{"compound": "Sn at a (101̄1)[12̄10] STGB in hcp Ru", "system": "1.52 at/nm² of solute", "method": "PBEsol", "remark": "the same calculation in r2SCAN missed its lab check", "ΔE_seg of the lowest-energy segregation site vs. the most stable bulk Ru site (negative = favourable) [eV]": -0.25}
{"compound": "a free-standing (100) film of 6 cation layers cut from polar orthorhombic (Pca21) HfO2", "system": "polar axis c, bare", "method": "r²SCAN+rVV10", "remark": "this method missed its lab check", "cation layer 1–2 spacing change vs. bulk (layer 1 at surface, avg. of both sides) [%]": 1.4, "cation layer 2–3 spacing change vs. bulk (layer 1 at surface, avg. of both sides) [%]": 0.9, "cation layer 3–4 spacing change vs. bulk (layer 1 at surface, avg. of both sides) [%]": 0.6}
{"compound": "carbon-doped oxide (SiCOH) with one CH3 for every three Si (amorphous Si₃₀C₁₀O₅₅H₃₀ model)", "system": "reaction Si-O + H2 → Si-H + H-O of one molecule with one Si-O bond, single 1.63 Å bond picked for low TS energy, attacked Si 4-fold coordinated by O, leaving O 2-fold coordinated by Si, bond angle at that O 126°", "method": "transition-state theory on r²SCAN+rVV10", "remark": "not checked against measurements; the glass is a bond-switching model; no tunnelling or back reaction", "pre-exponential factor including the ZPE term at 25 °C (log10 of the value in s⁻¹)": 9.5, "log10 of the reaction rate constant k in s⁻¹ at 400 °C, starting from the molecular precursor state beside the bond": -7.5, "decadic logarithm of the rate in s⁻¹, normalised per bond, with the dissolved molecules in equilibrium with 1 bar of gas at 400 °C": -9.8, "pre-exponential factor including the ZPE term at 400 °C (log10 of the value in s⁻¹)": 9.4, "log10 of the reaction rate constant k in s⁻¹ at 900 °C, starting from the molecular precursor state beside the bond": -0.5, "decadic logarithm of the rate in s⁻¹, normalised per bond, with the dissolved molecules in equilibrium with 1 bar of gas at 900 °C": -2.7}
{"compound": "[Ni(C₂O₄)(OH)(H₂O)₃]⁻ dissolved in water", "system": "octahedral, triplet, ligand bound by 2 carboxyl O; ligand, in any protonation state: oxalate", "method": "ωB97M-V/SMD//B3LYP-D4 with no outer waters", "IAO net charge q(Ni) [e]": 1.38, "intrinsic atomic orbital charge on the oxalate ligand [e]": -1.78, "mean IAO charge of the aqua ligands [e]": 0.07, "intrinsic atomic orbital (IAO) charge of the hydroxo ligand [e]": -0.82, "charge of the most positive hydrogen atom in the intrinsic atomic orbital basis [e]": 0.429, "spin population on Ni": 1.77}
{"compound": "Sn-substituted IrSi(011) (Si-terminated, one Si → Sn, site depth 1.5 Å)", "system": "axis convention b < a < c", "method": "BEEF-vdW on rescaled rev-vdW-DF2 geometries", "remark": "the same calculation in rev-vdW-DF2 missed its lab check on pure metals; metastable, as the impurity lies lower away from the site; reference state: a whole plane shifted sideways, so it may depend on the slab's size", "ΔE_seg (this site minus the equivalent site at 4.5 Å depth) [eV]": 0.11}
{"compound": "gaseous TaO(OH)", "system": "name: hydroxooxotantalum", "method": "ωB97M-V without VV10//ωB97X-D3(BJ)", "remark": "not checked against measurements; spin-contaminated", "isotropic static electronic polarizability [Å^3]": 10.2}
{"compound": "α-Al2O3", "space_group": "R-3c", "system": "P on Al's site, net spin 0 μB at charge -2 and 1 μB at charge -3", "method": "HISS", "remark": "one charge is never the lowest (negative U); such values missed their lab check", "photoluminescence linewidth at 0 K for recombination of a valence-band hole with the defect in charge state -3 [eV]": 0.77}
{"compound": "aqueous conversion of [Ta(HPO4)(OH)4(H2O)]⁻ (octahedral, singlet, ligand bound by 1 phosphoryl O, protonated at phosphoryl O) to [Ta(H2PO4)(OH)5]⁻ (octahedral, singlet, ligand bound by 1 phosphoryl O, protonated at phosphoryl O ×2)", "system": "balanced by liquid water; ligand, in any protonation state: phosphate", "method": "r²SCAN-D4/SMD//B3LYP-D4 with no outer waters", "remark": "not checked against measurements", "ΔG° at 25 °C [kJ/mol]": 4.6}
{"compound": "4H-SiC", "space_group": "P63mc", "system": "O on C's site next to O on C's site, 4H polytype, charge 0, on the C site with 4 Si at 1.88 to 1.90 Å", "method": "r2SCAN", "remark": "such values missed their lab check; the frozen core may make Si's shifts 10 to 20% too large", "initial-state shift in Si 2p core-electron binding energy (ΔCEBE) from its perfect-crystal value, for a single atom 3.3 Å from the defect center [eV]": -0.36, "initial-state shift in Si 2p core-electron binding energy (ΔCEBE) from its perfect-crystal value, for a single atom 3.4 Å from the defect center [eV]": 0.91}
{"compound": "an N dangling bond (backed by two Si) with added H near the interface of Si2N2O on Si(001)", "system": "0.4 Å into the amorphous Si2N2O from interface 1", "method": "TASK", "remark": "one site in one model; shallow levels aren't counted; a lower structure may be missing", "stable defect charge state q from VBM to CBM of Si [e]": 0.00}
{"compound": "aniline adsorbed on bare amorphous InGaZnO4", "system": "coverage 0.86 per nm², intact", "method": "rev-vdW-DF2//r²SCAN+rVV10", "remark": "not checked against measurements; one small patch, and a learned potential made the glass", "E_ads (negative for stable adsorption) [eV]": -1.73}
{"compound": "bare CoSi2(111), ending in a Si-Co-Si trilayer", "system": "surface Si atom (bonded to 3 Co and 3 Si, and to F of the adsorbate; 0.6 Å above the adsorbate-free surface's top heavy atom) beside reacted MoF6 (split into F4Mo (on Co and Si) and 2 × F (on Si)), coverage 0.91 per nm²", "method": "r²SCAN ΔSCF on r²SCAN+rVV10 geometries", "remark": "its lab check passed, but had no case like this; other products may be lower", "binding energy Eb of the silicon 2p3/2 level with respect to the Fermi energy after calibration to one experimental line [eV]": 100.47, "silicon 2p3/2 core-electron binding energy shift (ΔCEBE) from the same level in the substrate [eV]": 1.09, "initial-state component of the Si 2p3/2 binding energy shift with respect to the substrate line [eV]": 0.75, "screening component of the substrate-referenced silicon 2p3/2 binding-energy shift [eV]": 0.34}
{"compound": "uncovered Cu(111) substrate", "system": "one impact of a neutral 25 eV Ne atom, θi = 0° from the normal, aim point 0.1 Å off the topmost Cu, impact parameter b = 0.10 Å (top Cu) and 1.36 Å (Cu, 2.1 Å deep), T_slab = 0 K", "method": "r²SCAN molecular dynamics", "remark": "the pseudopotentials make the closest collision's repulsion too low; one trajectory, not a mean", "total kinetic energy of the atoms remaining at the end of the 176 fs trajectory [eV]": 4.87, "final potential energy gain after 176 fs [eV]": 7.86, "energy dissipated by the damping representing the surrounding solid by the end of the 176 fs run [eV]": 4.14}
{"compound": "amorphous SiO2 with 4.1 OH per nm²", "system": "Ru atom (in a molecule with no bond to the surface; bonded to 8 C) of intact adsorbed RuCpEt(CO)2, coverage 0.69 per nm²", "method": "HSE06 ΔSCF on r²SCAN+rVV10 geometries", "remark": "its lab check passed, but had no case like this; one small patch, and a learned potential made the glass; the surface is metastable, as it has a lower form; its calibration, in a metal, may not carry over; less sure for a transition metal in a compound", "Ru 3d5/2 binding energy (referenced to the vacuum level of the adsorbate-free surface, calibrated to one measured line) [eV]": 286.78}
{"compound": "bare Ru(0001) surface relative to amorphous SiO₂ with 4.1 OH nm⁻²", "system": "initial uptake of tricarbonyl(trimethylenemethane)ruthenium after the inhibitor trimethoxy(propyl)silane (100 Pa; a full layer wherever it stays), precursor partial pressure 10 Pa", "method": "transition-state theory on r²SCAN+rVV10 (no better than guessing on published processes)", "remark": "this method missed its lab check on sticking probabilities; first steps on ideal surfaces, not a film's selectivity; one patch of a glass that a learned potential made; the reference surface relaxed to a lower form; the slab has a lower form; this approach missed its lab check on selectivity; uptake on Ru(0001) may be too high", "orders of magnitude by which uptake on Ru(0001) is faster than on SiO₂ at 150 °C": 1.2}
{"compound": "hexagonal lutetium copper silicide LuCuSi", "space_group": "P6₃/mmc", "system": "r2SCAN-relaxed structure", "method": "LAK + Boltzmann transport with a constant mean free path", "remark": "the same calculation in r2SCAN missed its lab check; the mean Hall coefficient's sign depends on the scattering that is assumed", "low-field ordinary Hall constant at 295 K for a field applied along the a direction (positive if hole-like) [×10⁻¹⁰ m³/C]": -0.802, "low-field ordinary RH (295 K, H ∥ c) [×10⁻¹⁰ m³/C]": -5.78, "direction-averaged ordinary low-field Hall coefficient RH at 295 K (negative for electrons) [×10⁻¹⁰ m³/C]": -2.46}
{"compound": "Zn and Si co-doped wurtzite AlN (16.7% and 16.7% of cation sites, respectively)", "system": "(0001) film, -3% biaxial strain, one Al₃₂Zn₈Si₈N₄₈ SQS", "method": "PBEsol", "remark": "the same calculation in r2SCAN+rVV10 missed its lab check", "high-frequency dielectric constant perpendicular to the c axis": 4.80, "extraordinary component of the high-frequency dielectric tensor, E ∥ c": 5.14}
{"compound": "beta-Si3N4", "space_group": "P63/m", "system": "Mn on Si's site, charge -2, spin 5/2, about Cs symmetry, nucleus: Si with 4 N at 1.64 to 1.75 Å, 2.94 Å from the atom with the most spin, mean of 3 alike", "method": "r²SCAN on HSE06 geometries", "spin-up minus spin-down electron count in the atom's Voronoi cell [electrons]": 0.018}
{"compound": "SiO₂/Si(111)", "system": "Si atom (bonded to 1 H at 1.71 Å and 4 Si at 2.35 to 2.54 Å; bonded to the added H; 3.6 Å into the Si from the interface) at interstitial H (charge -1; 3.0 Å into the Si from the interface) in a stack", "method": "PBEsol ΔSCF on HSE06 geometries", "remark": "atoms' shifts narrowly missed their lab check; one small model of the interface; the frozen core made Si's shifts 12% too large in test molecules", "Si 2p BE shift (zero at the mean line inside defect-free Si) [eV]": -0.36, "Si 2p binding energy shift due to initial-state effects, relative to the line averaged over the silicon interior before the defect is introduced [eV]": -0.40, "Si 2p final-state shift, referenced to the mean peak position in the interior of the pristine Si [eV]": 0.04}
{"compound": "hexagonal La₂O₃", "system": "N–vacancy defect pair (N_O–V_O), most stable geometry for each charge state", "method": "DD-r²SCAN", "remark": "the supercell may bias an open shell's anisotropy; not checked against measurements", "lowest eigenvalue of the elastic dipole tensor in charge state 0 (positive for lattice expansion) [eV]": 2.7, "median of the three elastic dipole tensor eigenvalues for the defect with charge 0 (positive when the crystal tends to expand) [eV]": 7.9, "elastic dipole tensor, max. principal value (q = 0, > 0 for expansion) [eV]": 8.1}
{"compound": "addition channel of the gas-phase MoO₂Br₂ + NH₃ reaction leading to Mo(NH₂O)(OH)Br₂", "method": "PW6B95-D3(BJ) on a saddle from the learned potential OrbMol-v2", "remark": "not checked against measurements; DFT didn't confirm this saddle", "singlet transition-state energy without ZPE relative to the free reactants [kJ/mol]": 341.2}
{"compound": "fluorine substituting for oxygen in amorphous Ga₂O₃", "system": "at an O site with original Ga–O bond lengths of 1.79, 1.86 and 1.98 Å, EF at the CBM, referenced to ½F₂ and ½O₂", "method": "r2SCAN", "remark": "a learned potential made the glass; not checked against measurements; one site in one model", "ΔEf (charge +1) [eV]": 0.05}
{"compound": "gaseous CdBr", "system": "name: cadmium monobromide", "method": "CCSD(T)//ωB97X-D3(BJ)", "remark": "not checked against measurements", "first vertical ionization energy [eV]": 8.51, "adiabatic ionisation energy [eV]": 8.45, "vertical electron affinity [eV]": 2.17, "EA_adiab [eV]": 2.44, "anion vertical electron detachment energy (VEDE) [eV]": 2.80}
{"compound": "gaseous InMe(NCO)", "system": "name: (isocyanato)(methyl)indium", "method": "ωB97M-V//ωB97X-D3(BJ)", "ΔE_relax (cation, neutral geometry → cation geometry) [eV]": -1.10, "ΔE for anion relaxation from the neutral equilibrium structure [eV]": -0.42}
{"compound": "gas-phase ion-pair formation e⁻ + Ni(dmamp)2 → Ni(dmamp)⁻ + dmamp⁺ (rearranged) + e⁻", "system": "dmamp: 1-dimethylamino-2-methyl-2-propoxo", "method": "B2GP-PLYP-D3(BJ)//ωB97X-D3(BJ)", "remark": "not checked against measurements; a ground state's spin is unsure; an electronic state is unsure", "thermodynamic threshold (T = 0 K) [eV]": 9.44}
{"compound": "bond scission in C₂H₆* yielding C₂H₅* + H* on Si-terminated TiSi(210) (axes chosen so that b < c < a)", "method": "optB88-vdW//rev-vdW-DF2", "remark": "the same calculation in rev-vdW-DF2 missed its lab check", "activation energy from the adsorbed reactant [eV]": 1.14, "TS energy vs. gas-phase reactant [eV]": 0.75}
{"compound": "clean Si(100)-p(2×2) with buckled dimers", "system": "C atom (bonded to O and Mo; C-O 1.14 Å, C-Mo 2.11 Å; one of 2 alike) of intact adsorbed Mo(CO)6, surface concentration Γ = 0.85 nm⁻²", "method": "r²SCAN ΔSCF on r²SCAN+rVV10 geometries", "remark": "its lab check passed, but had no case like this; at best metastable, as a reacted form is lower; less sure, as electrons probably drifted into a level that the hole pulls down", "C 1s binding energy (referenced to the vacuum level of the adsorbate-free surface, calibrated to one measured line) [eV]": 292.45}
{"compound": "the gas-phase dissociative ionization e⁻ + i-C3F7I → CF3CICF3⁺ + F + 2 e⁻", "system": "parent molecule: heptafluoro-2-iodopropane", "method": "PBE0-D3(BJ)//ωB97X-D3(BJ)", "thermodynamic threshold (T = 0 K) [eV]": 13.56}
{"compound": "Si(nPr)Cl3 adsorbed on TiN(111), with a full layer of NH in the places of the next N", "system": "adsorbed as the whole molecule, 1.08 per square nanometre", "method": "rev-vdW-DF2", "remark": "not checked against measurements; an idealized termination", "E_ads (negative for stable adsorption) [eV]": -0.56}
{"compound": "c-[CH(O)CH₂CHCHCHCH]* + O* → c-[CH(O)CHCHCHCHCH]* + OH* on Rh(111)", "method": "r²SCAN+rVV10//rev-vdW-DF2", "remark": "not checked against measurements; the slab's lower magnetic state isn't used", "energy of reaction with all species adsorbed separately [eV]": -0.29}
{"compound": "amorphous mixed oxide of indium, gallium and zinc in the atomic proportions 1:2:1", "system": "Zn atom (bonded to 4 O; 3.61 Å from the defect) at interstitial H (charge -1; as H on metal; nearest metals Ga at 1.6 Å, Zn at 2.1 Å, Ga at 2.7 Å, Ga at 3.1 Å and Ga at 3.2 Å)", "method": "LAK on r²SCAN geometries", "remark": "such values missed their lab check; a learned potential made the glass; usually not the lowest form at this charge; includes a lasting rearrangement of the glass", "⁶⁷Zn quadrupole coupling C_Q (eQV_zz/h) [MHz]": 36.3}
{"compound": "vacant O site near the boundary between a nitrided SiO₂ film and the polar faces of the 4H polytype of SiC", "system": "3.9 Å into the amorphous SiO2 from interface 1, the Si face, (0001), of 4H-SiC against nitrided SiO2, at a site bonded to 2 Si, Fermi level at the VBM of 4H-SiC, against O2 molecules", "method": "HSE06", "remark": "one site in one model; not checked against measurements", "ΔEf, charge state +1 [eV]": 6.17, "ΔEf, charge state 0 [eV]": 6.13, "ΔEf, charge state -1 [eV]": 9.55}